{"compound": "Ag3Au2Zn8", "space_group": "No. 166", "method": "r²SCAN", "4d-projected electron count per Ag site in the occupied bands": 9.9, "centre of gravity of the occupied Ag 4d states with respect to the Fermi energy [eV]": -5.09, "5d-projected electron count per Au site in the occupied bands": 9.8, "centre of gravity of the occupied Au 5d states with respect to the Fermi energy [eV]": -4.85, "3d-projected electron count per Zn site in the occupied bands": 10, "centre of gravity of the occupied Zn 3d states with respect to the Fermi energy [eV]": -7.88}